DFT results

When Cl2 adsorbed on Si(100)-(2×1), with one F on each dimer atom (coverage 0.85 per nm², intact) is calculated with r²SCAN+rVV10 (remark: at best metastable, as a reacted form is lower in r2SCAN+rVV10), the deformation energy of the surface is 0.01 eV, the deformation energy of the adsorbate is 0.00 eV, the interaction energy of the deformed adsorbate and surface is -0.23 eV, the nonlocal dispersion term of the adsorption energy is -0.14 eV, the zero-point energy change on adsorption is 0.02 eV and the highest harmonic wavenumber of the adsorbate is 553 cm-1. We ran PBEsol ΔSCF on HSE06 geometries on a Si atom (bonded to 4 C at 1.81 to 1.94 Å; bonded to the added C; 3.3 Å into the 4H-SiC from the interface at the Si face (0001) of 4H-SiC) at interstitial C (charge 0; spin moment 2 μB; 4.2 Å into the 4H-SiC from the interface at the Si face (0001) of 4H-SiC) in a stack of SiO2 on the {0001} faces of 4H-SiC (remark: atoms' shifts narrowly missed their lab check; one small model of the interface; the frozen core made Si's shifts 12% too large in test molecules) and found that its initial-state part of the Si 2p shift (relative to the same atom without the defect) is -0.17 eV and its final-state (screening) part of the Si 2p shift (relative to the same atom without the defect) is -0.05 eV. When one HF molecule in SiO2 (amorphous, Si:OH = 6:1, model formula Si36O75H6) (bottleneck geometry for a single cell: centre to nearest atom of the empty glass 1.67 Å, ring composition 11 Si and 11 O, shortest guest–glass separation H···O 1.47 Å) is calculated with r²SCAN+rVV10 (remark: the glass is a bond-switching model), the length of the hop over the barrier is 2.0 Å, the largest net move of an atom of the glass in the hop over the barrier is 1.7 Å, the barrier of that single hop from its shallower side (at coarser settings) is 0.05 eV and the barrier of that single hop from its deeper side (at coarser settings) is 0.65 eV. We ran harmonic transition-state theory on optB88-vdW//rev-vdW-DF2 on decomposition of adsorbed Al(CH2CHCH2)(C2H5) to adsorbed Al(CH2CHCH2) and adsorbed C2H5 on Al/Ir-terminated IrAl(110) (remark: the same calculation in rev-vdW-DF2 missed its lab check on barriers) and found that its log10 of the forward rate constant in s⁻¹ (200 °C) is 2.7, its log10 of the forward rate constant in s⁻¹ (300 °C) is 4.3, its log10 of the forward rate constant in s⁻¹ (400 °C) is 5.5 and its log10 of the backward rate constant in s⁻¹ (300 °C, per site at unit coverages) is 8.1. When the reaction Hf(MeCp)2Me(OMe) → C14H19HfO* + H* (by C-H scission; Hf(MeCp)2Me(OMe) = methoxo(methyl)bis(methylcyclopentadienyl)hafnium) at a full inhibitor layer of butanethiol (bound by BuSH → C4H9S* + ½ H2; 5.7 per nm²) on bare Ru(0001) slab (simulation cell cross-section 1.57 nm²) is calculated with optB88-vdW//r²SCAN+rVV10 (remark: not checked against measurements; a surface atom is drawn up, over an unknown barrier; from a constrained structure, not a true saddle; the inhibitors move aside, over an unknown barrier), the transition-state energy (relative to the separated reactants) is 5.89 eV, the activation barrier (from the adsorbed state) is 6.72 eV and the shift of the transition-state energy by the inhibitor (inhibited less uninhibited surface, each at its best site) is 7.46 eV. When the reaction OH* + OctSH → C8H17S* + H2O (OctSH = 1-octanethiol) on amorphous Al2O3 with 7.2 OH per nm² (2.22 nm² cell) is calculated with optB88-vdW//r²SCAN+rVV10 (remark: r2SCAN+rVV10 missed its lab check on barriers; a lower path may exist; one patch of a glass that a learned potential made; the slab has a lower form), the activation barrier (from the adsorbed state) is 1.18 eV and the transition-state energy (relative to the separated reactants) is -0.32 eV. When a Zn atom (bonded to 4 O; 3.46 Å from the defect) at interstitial H (charge -1; as H on metal; nearest metals Zn at 1.6 Å, Ga at 1.8 Å, In at 3.0 Å, Zn at 3.5 Å and In at 3.5 Å) in amorphous phase of In-Ga-Zn-O with 2:1:2 cation stoichiometry is calculated with LAK on r²SCAN geometries (remark: such values missed their lab check; a learned potential made the glass; usually not the lowest form at this charge; includes a lasting rearrangement of the glass), the quadrupole coupling C_Q of ⁶⁷Zn is 33.1 MHz. We ran r²SCAN-D4//ωB97X-D3(BJ) on the gas-phase dissociative ionization e⁻ + MoO2(acac)2 → MoO(acac)2 + O⁺ + 2 e⁻ (acac: acetylacetonato) (remark: not checked against measurements) and found that its thermochemical threshold energy at 0 K is 19.66 eV.